| crystal | symmetry | method | remark | result |
|---|---|---|---|---|
| Fe5Co4Pt | P4/mmm | EAM (force field) | doubtful: it relaxed to a cell whose proportions differ from the given one's by over 8% | shear modulus (Hill average) 73.66 GPa; Young's modulus (Hill average) 197.2 GPa; elastic constant C11 250.1 GPa; elastic constant C12 188.0 GPa; elastic constant C13 180.9 GPa; elastic constant C33 236.8 GPa |
| Ta$_{2}$LiCsO$_{6}$ | Pmm2, orthorhombic | MACE-MPA-0 (machine-learned potential) | doubtful: it relaxed to a cell whose proportions differ from the given one's by over 8% | shear modulus (Hill average) 19.68 GPa; Young's modulus (Hill average) 49.27 GPa; Poisson's ratio (Hill average) 0.252; longitudinal speed of sound in a polycrystal 3.462 km/s; transverse speed of sound in a polycrystal 1.995 km/s; elastic Debye temperature 242.7 K |